First-principles data

With r2SCAN, we obtain for Fe2Ru3Al (space group P4/mmm) a density of 9.33 g/cm³, an energy above competing phases of 38 meV/atom, a cohesive energy of 5.52 eV/atom and a states at Fermi level of 0.70 per eV per atom.
With r²SCAN+U, we obtain for ZnCrF4 (space group P21/c) a density of 4.41 g/cm³ and an energy above competing phases of 40 meV/atom.
Calculations on Co4Sn5 (space group C2/m) (non-spin-polarized) with r2SCAN yield a density of 8.92 g/cm³, a cohesive energy of 3.79 eV/atom and a states at Fermi level of 0.834 per eV per atom.
Calculations on Ta3Si2 (space group P4/mbm) with r2SCAN yield a density of 12.74 g/cm³, a cohesive energy of 7.25 eV/atom and a states at Fermi level of 0.571 per eV per atom.
With r2SCAN, we obtain for SbO2 (space group P1) (non-spin-polarized) a density of 5.54 g/cm³ and a cohesive energy of 4.14 eV/atom. When SbO2 (cervantite, Pna21) is measured, the density is 6.64 g/cm³ (synthetic). When SbO2 (phase not stated) is measured, the cohesive energy is 4.1853 eV per atom (0 K).
Calculations on MnCu2 (space group I4/mmm) with OFR2 yield a density of 8.26 g/cm³ and a states at Fermi level of 0.29 per eV per atom.
With r2SCAN, we obtain for Mg3RuO5 (space group Pmmm) a density of 3.89 g/cm³, an energy above competing phases of 249 meV/atom, a cohesive energy of 4.98 eV/atom and a states at Fermi level of 0.13 per eV per atom.
With r2SCAN, we obtain for BaAg2MnO6 (space group P4/nmm) a density of 5.89 g/cm³, an energy above competing phases of 159 meV/atom, a cohesive energy of 4.03 eV/atom and a states at Fermi level of 0.37 per eV per atom.
Calculations on La2SnO4 (space group P212121) with r²SCAN+rVV10 yield a density of 6.16 g/cm³, an energy above competing phases of 115 meV/atom and a cohesive energy of 6.35 eV/atom.
Calculations on TiMo6Mn (space group R-3m) with PBEsol yield a density of 9.58 g/cm³ and a states at Fermi level of 0.70 per eV per atom.
Calculations on NiFeAl2S5 (space group R3m) with r²SCAN+rVV10 yield a density of 3.58 g/cm³, an energy above competing phases of 28 meV/atom, a cohesive energy of 4.54 eV/atom and a states at Fermi level of 0.09 per eV per atom.
With r2SCAN, we obtain for cubic antiperovskite Mn3AgN a density of 7.31 g/cm³, an energy above competing phases of -12 meV/atom, a cohesive energy of 3.79 eV/atom and a states at Fermi level of 0.25 per eV per atom.